Calculated properties

With DFT-HSE06, we obtain for a Si dangling bond (backed by three C) near the interface of SiO2 on the polar faces of 4H-SiC (model 3) (0.6 Å into the 4H-SiC from interface 1, the Si face, (0001), of 4H-SiC against SiO2, total charge +1, reaction: Si-H + H on an anion → bare Si + H2) (remark: one path at one site in one model; this method missed its lab check) an energy of the transition state relative to the neutral dangling bond alone, H2 in the gas and a hole at the valence edge of 4H-SiC of -1.20 eV and an energy of the final state relative to the neutral dangling bond alone, H2 in the gas and a hole at the valence edge of 4H-SiC of -1.66 eV.
With HISS, we obtain for a threefold-coordinated C atom with one dangling bond and three Si neighbours, near the interface between Al$_{2}$O$_{3}$ and 4H-SiC(0001) (1.0 Å into the 4H-SiC from interface 2, the C face, (000-1), of 4H-SiC against Al2O3, total charge +1, reaction: among the atoms of C-H + H in a bond of the channel, a step that breaks C-Si, C-H and Si-H and forms C-H, C-Si and O-Al) (remark: one path at one site in one model; a more direct path may be much lower; the same calculation in HSE06 missed its lab check) an energy of the transition state relative to the neutral dangling bond alone, H2 in the gas and a hole at the valence edge of 4H-SiC of -1.23 eV.